Simulation summary

[derived from perturbation theory for the dielectric response (r2SCAN)] V7SbO20 [P4/n]: largest principal Born effective charge of V = 9.11 e, maximum refractive index n over all polarization directions = 2.56